{"compound": "amorphous InGaZnO4", "system": "Ga atom (neighbours O at 1.89, 1.94, 1.97 and 1.97 Å; H at 1.69 Å; nearest metal In at 3.00 Å; 1.69 Å from the defect) at an O vacancy holding one H (charge +1; as H on metal; the missing O was bonded to 2 In, 1 Ga and 1 Zn; nearest metals Ga at 2.0 Å, In at 2.3 Å, Zn at 2.3 Å, In at 2.4 Å and Zn at 3.3 Å)", "method": "LAK ΔSCF on r²SCAN geometries", "remark": "not checked against measurements; a learned potential made the glass; without the cell's charged background, about 0.2 eV higher per unit of positive charge", "core-level Ga 2p binding-energy shift (relative to its element's mean in the defect-free film) [eV]": 0.50}
{"compound": "Ga2O3 (amorphous)", "system": "Ga atom (neighbours O at 1.85, 1.89, 1.91 and 2.28 Å; H at 1.59 Å; nearest metal Ga at 2.91 Å; 1.59 Å from the defect) at an O vacancy holding one H (charge +1; as H on metal; the missing O was bonded to 3 Ga; nearest metals Ga at 1.8 Å, Ga at 2.0 Å, Ga at 2.3 Å, Ga at 3.1 Å and Ga at 3.2 Å)", "method": "r²SCAN ΔSCF", "remark": "not checked against measurements; a learned potential made the glass; without the cell's charged background, about 0.2 eV higher per unit of positive charge", "core-level Ga 2p binding-energy shift (relative to its element's mean in the defect-free film) [eV]": -0.32}
{"compound": "amorphous In-Ga-Zn oxide (In:Ga:Zn = 2:1:1)", "system": "Ga atom (with a share of the trapped electrons; neighbours O at 1.85, 1.87 and 1.90 Å; nearest metal In at 2.80 Å; 1.52 Å from the defect) at an O vacancy holding one H (charge -1; as H on metal; the missing O was bonded to 2 In and 1 Ga; nearest metals Ga at 1.5 Å, In at 1.7 Å, In at 2.3 Å, Ga at 3.8 Å and In at 3.9 Å)", "method": "LAK ΔSCF on r²SCAN geometries", "remark": "not checked against measurements; a learned potential made the glass; metals trap two of the electrons, and in HSE06 such forms are almost never as stable as charge +1; without the cell's charged background, about 0.2 eV higher per unit of positive charge", "core-level Ga 2p binding-energy shift (relative to its element's mean in the defect-free film) [eV]": -0.34}
{"compound": "amorphous indium gallium oxide with an atomic In:Ga ratio of 1:1", "system": "Ga atom (neighbours O at 1.82, 1.85 and 1.86 Å; H at 1.60 Å; nearest metal Ga at 3.05 Å; 1.6 Å from the defect) at interstitial H (charge -1; as H on metal; nearest metals Ga at 1.6 Å, In at 1.9 Å, Ga at 2.7 Å, In at 2.9 Å and Ga at 3.0 Å)", "method": "HSE06 ΔSCF on r²SCAN geometries", "remark": "not checked against measurements; a learned potential made the glass; usually not the lowest form at this charge; without the cell's charged background, about 0.2 eV higher per unit of positive charge", "core-level Ga 2p binding-energy shift (relative to its element's mean in the defect-free film) [eV]": -0.15}
{"compound": "amorphous mixed oxide of indium, gallium and zinc in the atomic proportions 2:3:1", "system": "Ga atom (neighbours O at 1.87, 1.89, 1.92 and 2.00 Å; H at 1.68 Å; nearest metal Ga at 2.94 Å; 1.68 Å from the defect) at an O vacancy holding two H (charge +2; as one H on metal and a hydroxyl; the missing O was bonded to 1 In and 2 Ga; nearest metals Ga at 2.0 Å, In at 2.0 Å, Ga at 2.5 Å, Zn at 3.5 Å and Ga at 3.5 Å)", "method": "LAK ΔSCF on r²SCAN geometries", "remark": "not checked against measurements; a learned potential made the glass; without the cell's charged background, about 0.2 eV higher per unit of positive charge", "core-level Ga 2p binding-energy shift (relative to its element's mean in the defect-free film) [eV]": -0.18}
{"compound": "amorphous mixed oxide of indium, gallium and zinc in the atomic proportions 5:1:6", "system": "Ga atom (neighbours O at 1.82, 1.83, 1.87 and 1.89 Å; nearest metal Zn at 2.93 Å), sample 1, generated by quenching, no defect introduced", "method": "HSE06 ΔSCF on r²SCAN geometries", "remark": "not checked against measurements; a learned potential made the glass", "core-level Ga 2p binding-energy shift (relative to its element's mean in the defect-free film) [eV]": 0.15}